AlMnNiRh in Pmmm by HSE06 hybrid DFT → magnetic moment per atom 1.27 μB per atom
Se4Ti5 in I4/m by r2SCAN+SOC → electronic density of states near the Fermi level (within about 0.2 eV) 0.718 states/eV per atom